When an ordered monolayer of the alkyne C8H6 (R-C≡CH → RCC* + ½ H2, R = phenyl) on bare Cu(100) (4.51 molecules per nm², 2 per cell) is calculated with rev-vdW-DF2 (remark: this kind of calculation missed its lab check; such tilts were far too large), the average chain tilt angle with respect to the surface normal is 24.5 degrees.

We ran rev-vdW-DF2 on an ordered monolayer of the phosphonic acid C6H6F9O3P (R-PO(OH)2 → RPO3H* + ½ H2, R = 1H,1H,2H,2H-perfluorohexyl) on clean Co(0001) (coverage 3.81 molecules nm⁻², 2 per surface cell) (remark: this kind of calculation missed its lab check; such tilts were far too large) and found that its average chain tilt angle with respect to the surface normal is 31.5 degrees.

We ran rev-vdW-DF2 on an ordered monolayer of the phosphonic acid C7H9O3P (R-PO(OH)2 → RPO3H* + H*, R = benzyl, H* on a surface anion) on bare monoclinic HfO2(001) substrate (coverage 2.53 molecules nm⁻², 2 per surface cell) (remark: this kind of calculation missed its lab check; such tilts were far too large; protons moved, so the layer isn't quite the equation's product; includes a rearrangement of the surface) and found that its average chain tilt angle with respect to the surface normal is 67.5 degrees.

We ran rev-vdW-DF2 on an ordered monolayer of the phosphonic acid C6H7O3P (R-PO(OH)2 → RPO3* + H2, R = phenyl) on clean Au(111) (coverage 4.58 molecules nm⁻², 2 per surface cell) (remark: this kind of calculation missed its lab check; such tilts were far too large; without the herringbone reconstruction) and found that its average chain tilt angle with respect to the surface normal is 2 degrees.

When an ordered monolayer of the carboxylic acid C5H10O2 (R-COOH → RCOO* + H*, R = butyl, H* on a surface anion) on bare (1-102)-oriented α-Al2O3 substrate (coverage 2.74 molecules nm⁻², 2 per surface cell) is calculated with rev-vdW-DF2 (remark: this kind of calculation missed its lab check; such tilts were far too large), the average chain tilt angle with respect to the surface normal is 73 degrees.

We ran rev-vdW-DF2 on an ordered monolayer of the phosphonic acid C18H39O3P (R-PO(OH)2 → RPO3* + H2, R = octadecyl) on clean Ta(110) (coverage 3.72 molecules nm⁻², 2 per surface cell) (remark: this kind of calculation missed its lab check; such tilts were far too large) and found that its average chain tilt angle with respect to the surface normal is 50 degrees.

We ran rev-vdW-DF2 on an ordered monolayer of the phosphonic acid C12H11O3P (R-PO(OH)2 → RPO3H* + ½ H2, R = biphenyl-4-yl) on bare Ir(111) (3.93 molecules per nm², 2 per cell) (remark: this kind of calculation missed its lab check; such tilts were far too large) and found that its average chain tilt angle with respect to the surface normal is 34 degrees.

When an ordered monolayer of the sulfonic acid C10H5F17O3S (R-SO3H → RSO3* + ½ H2, R = 1H,1H,2H,2H-perfluorodecyl) on clean Ru(0001) (coverage 3.17 molecules nm⁻², 2 per surface cell) is calculated with rev-vdW-DF2 (remark: this kind of calculation missed its lab check; such tilts were far too large), the average chain tilt angle with respect to the surface normal is 36.5 degrees.

When an ordered monolayer of the sulfonic acid C8H18O3S (R-SO3H → RSO3* + H*, R = octyl, H* on a surface anion) on clean wz-ZnO(10-10) surface (coverage 3.98 molecules nm⁻², 2 per surface cell) is calculated with rev-vdW-DF2 (remark: this kind of calculation missed its lab check; such tilts were far too large), the average chain tilt angle with respect to the surface normal is 43 degrees.